We ran PBEsol ΔSCF on r2SCAN+rVV10 geometries on an N atom (bonded to H and 2 Si) of intact adsorbed SiMe3(NHSiMe3) on fluorinated monoclinic HfO2(001), with 7.6 bridging F per nm² (coverage 0.95 per nm²) (remark: not checked against measurements; one of several forms of this termination; the surface is metastable, as it has a lower form) and found that its N 1s CLS vs. N bonded to H and 2 Si in gas-phase SiMe3(NHSiMe3) is -0.01 eV.